Computed values

compound; space group; system; functional; result
Ta3Ti5; P4/mmm; -; r2SCAN+D3(BJ)+SOC; electronic DOS in a window of about ±0.2 eV centered on the Fermi energy 1.874 states/eV per atom
tetragonal LaIr2GeSi; I4mm; -; r²SCAN; "electronic DOS in a window of about ±0.2 eV centered on the Fermi energy 0.330 states/eV per atom; intraband plasma frequency ω_p (isotropic average) 4.096 eV; ω_p (basal plane) 3.245 eV; unscreened plasma frequency along c 5.409 eV; ρ × λ (directional average) 18.93 10⁻¹⁶ Ω m²; resistivity–mean free path product in the basal plane 28.32 10⁻¹⁶ Ω m²"
HfPtSe3Te; P3m1; -0.75% biaxial strain in the (0001) plane; rVV10; "electronic DOS in a window of about ±0.2 eV centered on the Fermi energy 0.174 states/eV per atom; strain energy 1.183 meV/atom; mean biaxial stress (tension positive) -0.972 GPa"
rhombohedral RhPd; R-3m; -; HSE; "electronic DOS in a window of about ±0.2 eV centered on the Fermi energy 0.976 states/eV per atom; average band velocity magnitude at E_F 5.439 10⁵ m/s"